Simulation summary

Crystal	Space group	Method	Volumetric mass density [g/cm^3]	E_hull (compound itself excluded from the hull) [meV per atom]	E_coh per atom [eV per atom]
WAlAuO6	Pmma	r2SCAN	7.12	73	5.47
TaMg2O4	Cc	r2SCAN	6.18	85	6.16